Simulation summary

Calculations on a (0001) slab of rhombohedral BiNiO$_{3}$ (bismuth nickel oxide) (space group R3) with r2SCAN+U (remark: may be polar) yield a surface formation energy of 0.8 J m⁻².
With r2SCAN, we obtain for monoclinic Cd$_{6}$Si$_{2}$As$_{5}$Cl$_{5}$ (space group C2) a G of 17 GPa and a Young's modulus E of 44 GPa.
Calculations on LaBiO4 (space group P21) with r2SCAN yield a total magnetic moment per atom of 0.0 μB/atom.
With HSE06+D3, we obtain for rhombohedral Y-Ni-Bi compound Y$_{2}$NiBi$_{2}$ (space group R3m) a total magnetic moment per atom of 0.0 μB/atom.
With RPBE against the same mixture relaxed again, we obtain for Hf2MnIr (space group Fm-3m) (compare: mixture) a RPBE reaction energy for formation from the competing phases of -3 meV/atom.
Calculations on triclinic ordered MgBe$_{3}$Te$_{1.5}$Se$_{2.5}$ (space group P1) with derived from a search for surface states (r2SCAN+rVV10) (remark: may differ on a face or cut of like energy) yield a fraction of the bulk semilocal band gap retained at the surface of 93 %.
Calculations on Zr5TiNi6As5P (space group P21/m) with r2SCAN yield a total magnetic moment per atom of 0.0 μB/atom.
Calculations on orthorhombic ordered In$_{0.5}$Al$_{0.5}$P (space group Pmn2$_{1}$) (face: (1 1 0)) with a search for surface states (r2SCAN) yield a theoretical energy range of the band gap covered by surface states of 0.18 eV, a theoretical energy by which filled surface states extend into the bandgap of 0.00 eV and a theoretical extent of unoccupied surface states into the band gap of 0.18 eV.
With r2SCAN, we obtain for Ni5Al6 (space group Cmcm) an enthalpy of formation of -0.7 eV atom⁻¹.
With HSE06, we obtain for hexagonal MgWN$_{2}$ (magnesium tungsten nitride) (space group P$\bar{6}$m2) a theoretical minimum direct band gap of 2.18 eV and a bandgap calculated with spin–orbit coupling (SOC) of 1.19 eV.
With HSE06 with spin-orbit coupling where it matters, at 300 K, we obtain for Mg4ZnO5 (space group I4/mmm) a HSE06 electron DOS mass of 0.37 m_0.
With r2SCAN+rVV10, we obtain for tetragonal Cs$_{2}$UO$_{4}$ (cesium uranium oxide) (space group I4/mmm) an average sound velocity v$_{m}$ of 2.05 km s⁻¹, a maximum sound velocity over all directions of 4.74 km s⁻¹, a lowest elastic wave velocity along any direction of 1.30 km s⁻¹, a polycrystalline acoustic impedance of 24.5 MRayl and an amorphous limit of the lattice thermal conductivity at room temperature from the Cahill model of 0.54 W/(m K).
Calculations on monoclinic BaSr$_{2}$GeI$_{2}$ (space group C2/m) with HSE06 yield a theoretical electronic band gap of 0.8 eV.
With an estimate of Ce³⁺'s light (r2SCAN+U ΔSCF and a learned potential's force constants), we obtain for tetragonal KBa$_{2}$O(PO$_{4}$) (space group I4/mcm) an estimated Stokes shift of the Ce³⁺ emission of 0.79 eV and a predicted full width at half maximum of each of the two Ce³⁺ emission sub-bands at room temperature of 357 meV.
With r2SCAN, we obtain for rhombohedral MgInAsTe (space group R3m) a G of 20 GPa and a Young's modulus E of 52 GPa.
Calculations on rhombohedral Zr$_{3}$Hg$_{2}$CN (space group R3m) with r2SCAN yield a K$_{0}$ of 134 GPa.
Calculations on NaCa7W8O31F (space group P1) with r2SCANh yield a volume per atom of 13 Å³ per atom.
With r2SCAN, we obtain for a (30$\bar{1}$) slab of monoclinic Hf$_{5}$Ta$_{3}$N$_{12}$ (hafnium tantalum nitride) (space group Pm) a surface formation energy of 1.3 J m⁻².
Calculations on monoclinic Ba$_{2}$Cd$_{3}$O$_{5}$ (barium cadmium oxide) (space group C2/m) with HSE06 yield a theoretical electronic band gap of 1.8 eV.
Calculations on As on Se's site in Ac3AlSe6 (space group Cmc21) with r2SCAN, against HSE06's band edges yield an E$_{A}$ − E$_{V}$ of the dopant of 0.84 eV and a trap depth of the deepest defect level, relative to the nearest band edge of 0.84 eV.
With r2SCAN, we obtain for Ta2O3 (space group P4/mmm) a crystallographic density D$_{x}$ of 9.85 g cm⁻³, a decomposition energy (negative if stable) of 78 meV/atom, an E$_{coh}$ of 7.42 eV atom⁻¹ and a D(E$_{F}$) of 0.15 per eV per atom.
Calculations on rhombohedral K$_{8}$W$_{3}$S$_{7}$ (potassium tungsten sulfide) (space group R$\bar{3}$) with HSE06 yield a theoretical electronic band gap of 0.8 eV.
Calculations on trigonal ordered In$_{0.5}$Ga$_{0.5}$Sb$_{0.5}$As$_{0.5}$ (space group P3m1) with HSE06 yield a theoretical electronic band gap of 0.5 eV.
Calculations on ZnB3N3Te (space group P-3) with r2SCAN yield a total magnetic moment per atom of 0.0 μB/atom.
Calculations on rhombohedral Fe-Au-Al compound Fe$_{8}$AuAl (space group R3m) with r2SCAN yield a maximum local magnetic moment of 2.92 μ_B, a magnetisation μ$_{0M}$ of 1.98 T, an absolute value of the spin polarization at E$_{F}$ of 37 % and an energy change from FM to the most stable non-FM ordering of 19 meV per magnetic atom.
With RPBE, we obtain for tetragonal Ca-Y-Bi compound CaY$_{4}$Bi$_{5}$ (space group I4/m) (slab: large) a DFT-RPBE adsorption energy E$_{ads}$ of H of 0.32 eV, a ΔE_CO* (RPBE) of -0.48 eV and a RPBE adsorption energy difference ΔE_H − ΔE_CO of 0.80 eV.
With r2SCAN, we obtain for tetragonal Ba$_{2}$Gd$_{7}$Sb$_{5}$Te$_{4}$ (space group I4/mmm) a maximum local magnetic moment of 7.09 μ_B, a magnetisation μ$_{0M}$ of 0.00 T, an absolute value of the spin polarization at E$_{F}$ of 0.00 % and an energy change from FM to the most stable non-FM ordering of -14 meV per magnetic atom.
With r2SCAN, we obtain for Ba3Y2Ag2O5Te2 (space group Cmc21) a K$_{0}$ of 67 GPa.
Calculations on monoclinic Li$_{3}$BaCaPN$_{4}$ (space group Cc) with r2SCAN yield an enthalpy of formation of -0.9 eV atom⁻¹.
With r2SCAN, we obtain for tetragonal Pt-Cu-Zn compound Pt$_{4}$Cu$_{5}$Zn (space group P4/m) a K$_{0}$ of 201 GPa.
Calculations on tetragonal Re$_{5}$GeB$_{2}$ (space group I4/mcm) with r2SCAN yield a K$_{0}$ of 322 GPa.
With r2SCAN, we obtain for tetragonal Ir$_{2}$BeSi (iridium beryllium silicide) (space group P4/mmm) an enthalpy of formation of -0.6 eV atom⁻¹.